We ran DFT-r2SCAN on seligmannite PbCuAsS<sub>3</sub> and found that its first-neighbor distance r(Cu–S) is 2.26 Å, its first-neighbor distance r(As–S) is 2.27 Å and its first-neighbor distance r(Pb–S) is 2.81 Å.